Crystal; Case; Method; Remark; 0 K thermochemical limit for the reaction [eV]
the gas-phase dissociative ionization e⁻ + CFCl2 → CCl2 + F⁺ + 2 e⁻; -; ωB97M-V//ωB97X-D3(BJ); not checked against measurements; 21.58
the gas-phase dissociative ionization e⁻ + ZnMe(OAc) → Zn(OAc) + CH3⁺ + 2 e⁻; -; ωB97M-V//ωB97X-D3(BJ); not checked against measurements; 12.91
the gas-phase dissociative ionization e⁻ + BMe(OiPr) → B(OiPr) + CH3⁺ + 2 e⁻; -; ωB97M-V//ωB97X-D3(BJ); not checked against measurements; 12.01
dissociative electron capture by gaseous HCOF to give FCO + H⁻; -; PBE0-D3(BJ)//ωB97X-D3(BJ); not checked against measurements; 3.58
the gas-phase dissociative electron attachment e⁻ + CH2SiMe3 → CH3Si(CH)(CH3)2 + H⁻; parent molecule: trimethylsilylmethyl radical; CCSD(T)//ωB97X-D3(BJ); not checked against measurements; 3.64
gas-phase dissociative ionization e⁻ + ZrEtCl2 → ZrEtCl⁺ + Cl + 2 e⁻; -; PBE0-D3(BJ)//ωB97X-D3(BJ); not checked against measurements; 11.66
gas-phase dissociative ionization e⁻ + ZrCpH3 → ZrCpH2⁺ + H + 2 e⁻; -; ωB97M-V//ωB97X-D3(BJ); not checked against measurements; 9.39
the gas-phase ion-pair formation e⁻ + TiCl2Br2 → TiCl2Br⁺ + Br⁻ + e⁻; -; B2GP-PLYP-D3(BJ)//ωB97X-D3(BJ); not checked against measurements; 8.82
gas-phase electron-impact dissociative ionization Ir(O)H + e⁻ → O⁺ + IrH + 2e⁻; -; r2SCAN-D4//ωB97X-D3(BJ); not checked against measurements; 18.83
the gas-phase dissociative ionization e⁻ + Ta(iPr)Cl4 → Ta(iPr)Cl3 + Cl⁺ + 2 e⁻; -; B2GP-PLYP-D3(BJ)//ωB97X-D3(BJ); not checked against measurements; 16.83
gas-phase dissociative electron attachment e⁻ + EtCpH → C5H5⁻ (SMILES [C]1=CC=CC1) + C2H5; parent molecule: 1-ethylcyclopentadiene; PBE0-D3(BJ)//ωB97X-D3(BJ); not checked against measurements; 3.35
the gas-phase dissociative electron attachment e⁻ + GeMe3F → GeMe3⁻ + F; -; PBE0-D3(BJ)//ωB97X-D3(BJ); not checked against measurements; 4.50